Computed values

r2SCAN+rVV10 run on (0001) face of wurtzite-structure ZnO after hydroxylation, carrying 5.6 OH bridges per nm², Ti atom (in C9H21O3Ti; bonded to 3 O, and to 2 O of the surface) of the adsorbed product of the step O-H* + Ti(OiPr)4 → O-Ti(OiPr)3* + iPrOH, coverage 0.92 per nm² (remark: the slab has an unscreened polarization field; the product may have lower forms) finished: minimum Ti–O bond length = 1.88 Å, Ti-O bond length (max) = 2.04 Å, closest Ti–O contact distance to the surface = 1.72 Å, longest Ti–O(surf) bond length = 2.12 Å, perpendicular height above the outermost heavy atom of the adsorbate-free substrate = 1.6 Å
PBE0-D3(BJ) on a saddle from the learned potential OrbMol-v2 run on gas-phase oxidative addition Cu(hfac) + NH3 → CuH(hfac)(NH2), hfac: hexafluoroacetylacetonate (remark: not checked against measurements; DFT didn't confirm this saddle) finished: relative electronic energy of the TS, triplet path, referenced to infinitely separated reactants = 294.8 kJ mol⁻¹